At the r2SCAN level, an interstitial Sc atom in porous organosilicate glass (SiCOH) with two methyls per three Si atoms (Fermi level at mid-gap) (remark: not checked against measurements; the glass is a bond-switching model; a higher charge may be more stable) shows a ground-state charge state of 1 e. At the r2SCAN level, a S–Ga defect pair (S_O–Ga_Si) in alpha-quartz silica (charge +1, C1 symmetry) shows a S–O bond length at the defect of 1.651 Å and a total magnetic moment (spin contribution) of 0 μB. According to HSE06 on r²SCAN geometries, ZnO:Re (P63mc, [Re] = 1.2×10²¹ cm⁻³, 2.78% of Zn sites) (periodic array of neutral dopants, at the undoped r2SCAN lattice, site symmetry 1, no spin-orbit coupling) (remark: not checked against measurements; another form is close in energy, and other methods may prefer it) has a calculated mean energy of the minority-spin Re d level in the gap (above the valence band edge) of 1.99 eV, a calculated bottom of the minority-spin Re d level in the gap (above the valence band edge) of 1.76 eV, a calculated top of the minority-spin Re d level in the gap (above the valence band edge) of 2.11 eV, a filling of the minority-spin Re d level in the gap of 100 % and a share on Re of the minority-spin Re d level in the gap of 30 %. According to rev-vdW-DF2, the reaction Ru(C6H6)(tmm)* → Ru(tmm)* + C6H6* on Ru(0001) precovered with 10.1 H per nm² (1.59 nm² cell, tmm: trimethylenemethane) (remark: this method missed its lab check on clean surfaces' barriers; the search may have missed a lower arrangement of the layer; any barrier to entering the layer is left out; DFT didn't follow the whole path) has a transition-state energy referenced to the vapour-phase reactant of -0.44 eV. At the ωB97X-D3(BJ) level, the gas-phase oxidative addition of SiH₂Cl₂ to Ir(CH₂CHCH₂)(CO)₂ to form Ir(CH₂CHCH₂)(SiH₂Cl)Cl(CO)₂ (remark: the path may end in a higher isomer of the product) shows a distance in the product between the formerly bonded Si and Cl atoms of 4.80 Å, a Si–Cl Mayer bond order in the product (broken bond) of 0.12 and a Mayer bond order between the newly bonded Ir and Si atoms in the product of 0.84. According to r²SCAN+rVV10 on r²SCAN geometries, decohesion between adjacent (101) planes in hafnium oxide (HfO₂) (P2₁/c, No. 14) (baddeleyite structure, axes a < b < c, β = 100°, cut between atomic planes 1.10 Å apart, with O outermost on both sides) (remark: not checked against measurements) has a relaxed cleavage energy (sum over both faces, 1×1 cell) of 4.23 J/m2, an unrelaxed work of separation (both surfaces combined) of 5.99 J/m2 and a σ_max of the rigid traction–separation curve (estimated at the r²SCAN peak position) of 39.9 GPa. According to PBEsol on rescaled r²SCAN geometries, the complex of two copper atoms replacing two aluminum atoms in aluminum (Al) (Fm-3m, No. 225) (108-site supercell, 4.01 Å apart, on lattice sites 3.99 Å apart, sharing 4 host neighbours) (remark: the same calculation in r2SCAN missed its lab check on indium's pairs in Cu and Ag; may not be converged with the k-mesh) has a binding energy (positive for attraction) of 0.012 eV. According to PBEsol on rescaled r²SCAN geometries, a freestanding 2.94-nm-thick (110)-oriented thin film of molybdenum disilicide (MoSi₂) (I4/mmm, No. 139) (13 atomic layers, with 5.6 O atoms/nm² adsorbed in an ordered layer on the top face, 300 K, current along [1-1-1]) (remark: not checked against measurements) has a G_ball/W of 8.38 G₀/nm, a ballistic electrical conductance divided by cross-section area of 0.221 ×10¹⁵ S/m², a (G_bal/A)/(G_bal/A)_bulk of 1.42, a σ/σ_bulk in the constant relaxation time approximation with τ = τ_bulk of 0.975 and a fraction of the adsorbate-free film's ballistic conductance along the same lattice direction of 0.927. According to HSE06, a Si interstitial defect (Siᵢ) in cubic yttrium oxide (Ia-3, No. 206) (in the lowest form on its migration path) (remark: a rival form or path lies close; not checked against measurements) has a lowest principal elastic dipole moment at charge 0 (positive sign: defect expands the lattice) of 6.9 eV, an intermediate eigenvalue of the elastic dipole tensor in charge state 0 (positive for lattice expansion) of 15.7 eV and a maximum eigenvalue of the elastic dipole tensor Pij for q = 0 (positive = expansive) of 22.7 eV. According to r²SCAN+rVV10, the reaction C3H8(g) → CH(CH3)2* + H* (dissociative adsorption; CH(CH3)2 goes to the Ga atom and H to the N atom) at two bonded surface atoms (bare Ga and bare N) on bare (11-20) face of GaN (1.14 nm² cell) (remark: this method missed its lab check on barriers; a lower path may exist) has an E_act (adsorbed reactants → TS) of 1.63 eV, a relative energy of the TS (separated reactants = 0) of 1.12 eV, an activation barrier for the reverse reaction of 2.01 eV and an overall barrier Eb (biggest climb from any state to a downstream state in the energy diagram) of 1.63 eV. At the r2SCAN level, a Zn atom (bonded to 4 O; 2.59 Å from the defect) at interstitial H (charge +1; as a hydroxyl; nearest metals Zn at 2.4 Å, Ga at 2.4 Å, Zn at 2.6 Å, In at 2.7 Å and Ga at 3.3 Å) in amorphous InGaZnO_x (In/Ga/Zn molar ratio 1/1/4) (remark: not checked against measurements; a learned potential made the glass; includes a lasting rearrangement of the glass; without the cell's charged background, about 0.2 eV higher per unit of positive charge; with the core hole its sign may differ) shows a Zn 1s binding energy shift without final-state effects, relative to the Zn average in the defect-free film of 0.30 eV and an initial-state Zn 1s core-level shift (CLS) from the same atom's binding energy in the pristine structure of 0.15 eV. According to PBEsol, Zn interstitial migration in rutile germanium dioxide (path: the lowest for long-range travel along one line, charge +2) (remark: not checked against measurements) has a diffusion barrier of 0.04 eV, a migration volume ΔVm = ∂Em/∂P of 0.1 Å^3, a slope of migration energy vs. tensile biaxial strain in the (001) plane of 4 meV/% and a strain sensitivity of the diffusion (migration) barrier, ∂Em/∂ε, uniaxial stress along [100], tension positive of 1 meV/%. At the B3LYP-D4/C-PCM with no outer waters level, [Ag(CH₂N₅)₂]- (solvent: water) (linear, singlet, ligand bound by 2 ring N; ligand, in any protonation state: 5-aminotetrazolate) shows a nitrogen–hydrogen bond length for the most positive hydrogen of 1.017 Å, a ZPE of 276.5 kJ mol⁻¹ and a coordination number of Ag of 2. According to rev-vdW-DF2, an ordered monolayer of the thiol C10H5F17S (R-SH → RS* + ½ H2, R = 1H,1H,2H,2H-perfluorodecyl) on bare Pt(111) (2.5 molecules per nm², 1 per cell) (remark: this kind of calculation missed its lab check) has a coating thickness t (highest atom of the surface before coating to highest atom of the monolayer, H ignored) of 10.8 Å. According to HSE06 ΔSCF on r²SCAN+rVV10 geometries, a surface Ti atom (bonded to 5 O, and to O of the adsorbate; 0.9 Å below the adsorbate-free surface's top heavy atom; one of 2 alike) beside intact adsorbed acetylacetone (enol) on clean anatase TiO₂(101) (coverage 0.86 per nm²) (remark: less sure, as electrons probably drifted into a level that the hole pulls down; less sure for a transition metal in a compound) has a Ti 2p3/2 relative binding energy (substrate line set to zero) of -0.17 eV. At the RPBE//rev-vdW-DF2 level, an AlH(CH₃)₂ adsorbate on Al-terminated Al₃Ta(110) bearing 7.2 Br atoms nm⁻² (1.4 nm² cell) (remark: the same calculation in rev-vdW-DF2 missed its lab check on clean surfaces; the surface itself rearranges; the layer rearranges into a lower form than its reference; may include a further rebuilding of the surface) shows an adsorption energy (negative values indicate binding) of -0.35 eV. According to r²SCAN on HSE06 geometries, a Si–Ge defect pair (Si_La–Ge_La) in A-type lanthanum oxide (charge -1, spin 1/2, about C1 symmetry, nucleus: La with 7 O at 2.39 to 2.88 Å, 3.48 Å from the atom with the most spin) (remark: this charge is never the stable one) has a spin density integrated over the atom's Voronoi cell of 0.081 electrons. According to RPBE on r²SCAN geometries, a recoil event initiated on the oxygen sublattice of IGZO (InGaZnO₄) (layered, Ga/Zn-ordered structure, axes b < a < c, bonded to 3 In and 1 Zn, 182-atom cell at 0 K, kicked along [0.54 -0.85 1], 38° from pointing at a bonded neighbour, on a line that passes 0.7 Å from the O atom 4.7 Å ahead, one trajectory after a recoil of 18.8 eV) (remark: not checked against measurements) has an E_stored (relaxed defect configuration) of 6.10 eV. According to r²SCAN+rVV10, K-doped, O-deficient tetragonal Hf₀.₅Zr₀.₅O₂ (P42/nmc) with K on 6.25% of cation sites and compensating vacancies on 4.69% of O sites (stress-free, one quasi-random Hf15Zr15K2O61 cell) (remark: not checked against measurements; the tetragonal cell is distorted, and is tetragonal only on average) has a shortest pseudocubic lattice parameter of 5.112 Å, a length of the middle pseudocubic axis of 5.117 Å and a longest pseudocubic lattice constant of 5.157 Å. At the HSE06 on r²SCAN geometries level, a Ga atom (bonded to 4 O; to 5 O without the defect; 3.99 Å from the defect) at an O vacancy (charge +2; the missing O was bonded to 1 In and 2 Ga; nearest metals Ga at 1.9 Å, Ga at 2.3 Å, In at 2.5 Å, In at 3.0 Å and Ga at 3.2 Å) in amorphous InGaZnO_x (In/Ga/Zn molar ratio 2/3/1) (remark: such values missed their lab check; a learned potential made the glass) shows a ⁷¹Ga NMR quadrupolar coupling parameter C_Q of -22.3 MHz. At the r²SCAN ΔSCF on HSE06 geometries level, an As atom (bonded to 1 Al at 2.42 Å and 3 Ga at 2.45 to 2.49 Å; 4.1 Å from the defect's centre; 4.9 Å into the Al0.25Ga0.75As from the interface) at Ga on As's site (charge -2; 5.0 Å into the Al0.25Ga0.75As from the interface) in a stack of commensurately strained Al₀.₂₅Ga₀.₇₅As on (001) GaAs (remark: atoms' shifts narrowly missed their lab check; one small model of the interface; the alloy is an ordered stand-in; includes this model's interface dipole) shows an As 3d BE shift (reference: mean line position inside defect-free GaAs) of -0.64 eV. At the RPBE at r²SCAN's lattice level, a N–In defect pair (N_O–In_Sn) in α-tin monoxide (charge -1, Cs symmetry, local vibrational mode: the 2nd highest of 2, mainly a stretch of Sn-N) (remark: its lab check passed, but had no case like this; may lie within the host's longitudinal optical band) shows a harm. freq. of 543 1/cm. According to r2SCAN, the nitrogen dangling bond (two silicon neighbors) with added hydrogen close to the interface between Si₃N₄ and (001) silicon (0.1 Å into the amorphous Si3N4 from interface 2) (remark: one site in one model; a lower structure may be missing; not checked against measurements) has a ΔE_pass (molecular H₂ reference, EF at Si midgap, negative if exothermic) of -1.74 eV. At the optB88-vdW//rev-vdW-DF2 level, the decomposition of surface-bound MoF₅ to surface-bound MoF₄ and F on Mo(110) with 10.7 coadsorbed O atoms per nm² (1.12 nm² cell) (remark: the same calculation in rev-vdW-DF2 missed its lab check on clean surfaces' barriers; the layer rearranges into a higher form than its reference, and a lower one may exist; an adsorbed state may be short-lived; it may split as it lands; the layer has a lower arrangement that the search missed; the barrier may be too high, as the path starts above the reactants' lowest state) shows a forward activation barrier from the adsorbed reactant of 1.01 eV. At the level of a collision-limit estimate on ωB97M-V//PBE0-D3(BJ) with Lindemann falloff, the gas-phase reaction CHCCHCCO → CHCCHC + CO (remark: not checked against measurements; a species has a lower, rearranged form; the products need a change of spin) shows a log10 of the upper-bound first-order rate constant (s⁻¹) at 300 °C under 100 Pa of N₂ of -16.0. At the HSE06 on r²SCAN geometries level, a Ga atom (with a share of the trapped electrons; neighbours O at 1.85, 1.99 and 2.05 Å; nearest metal Zn at 2.36 Å; 2.46 Å from the defect) at interstitial H (charge -1; as a hydroxyl; nearest metals Ga at 2.5 Å, Ga at 2.6 Å, Zn at 2.6 Å, Zn at 2.9 Å and Zn at 3.4 Å) in amorphous ternary oxide containing gallium and zinc in a mole ratio of 1 to 1 (remark: such values missed their lab check; a learned potential made the glass; metals trap two of the electrons; includes a lasting rearrangement of the glass) shows a ⁷¹Ga NMR quadrupolar coupling parameter C_Q of -43.9 MHz and an EFG asymmetry parameter η of 0.16. According to optB88-vdW//rev-vdW-DF2, CC(O)CC(CF₃)O on Al/Cu-terminated θ-CuAl₂(101) (remark: the same calculation in rev-vdW-DF2 missed its lab check) has a formation energy with CH₄(g), H₂O(g), HF(g) and H₂(g) as reference species of 7.55 eV. At the optB88-vdW//rev-vdW-DF2 level, the reaction Ru(acac)2(CO)2* → Ru(acac)2(CO)* + CO* on Al-terminated RuAl(100) precovered with 1.9 CH3CH(CH2)CH3 per nm² (1.61 nm² cell, acac: acetylacetonate) (remark: the same calculation in rev-vdW-DF2 missed its lab check on clean surfaces' barriers; it binds differently on the clean surface) shows a transition-state destabilisation relative to the clean surface, both energies referenced to the gas (positive = less stable) of -1.47 eV. According to r²SCAN+rVV10 on r²SCAN geometries, Ir interstitial in a-SiOCN with 11% H (mean over cells' lowest sites) (remark: not checked against measurements; the glass is a bond-switching model; charge or spin leaves the guest in some cells; inside a band) has a (3+/2+) level relative to the valence band maximum of -0.65 eV. According to DD-PBE0 on r²SCAN geometries, an additional molybdenum atom in the amorphous GeSe matrix (charge +5, Fermi level at mid-gap, mean over cells' lowest sites) (remark: not checked against measurements; a learned potential made the glass; an electronic state is unsure) has a formation energy with μ_Mo set to the energy of an isolated Mo atom of -3.31 eV. According to r²SCAN-D4//rev-vdW-DF2, solid C8H24B2N2 (SMILES CC(C)(C)[NH+]1[BH2-][NH+](C(C)(C)C)[BH2-]1) (molecular crystal, space group Pbca, 4 formula units per primitive cell) (remark: the same calculation in rev-vdW-DF2 missed its lab check on differences between like compounds) has a sublimation energy excluding zero-point and thermal contributions of 85.1 kJ mol⁻¹, an enthalpy of sublimation at 298 K of 80.9 kJ mol⁻¹ and a dispersion component (D4) of the static energy of sublimation of 50.5 kJ mol⁻¹. According to harmonic transition-state theory on rev-vdW-DF2, the reaction Me-amd* → CH3CNCH3* + CH3N* on Al/Cu-terminated η2-CuAl(001) (axes b < c < a) (Me-amd: N,N'-dimethylacetamidinate) (remark: this method missed its lab check on barriers; a much lower path may exist) has a log10 of the rate constant of the forward reaction in s⁻¹ at 200 °C of 0.0, a log10 of the rate constant of the forward reaction in s⁻¹ at 300 °C of 2.2, a log10 of the rate constant of the forward reaction in s⁻¹ at 400 °C of 3.8 and a log10 of the reverse rate constant in s⁻¹ at 300 °C, per site at unit coverages of 4.5.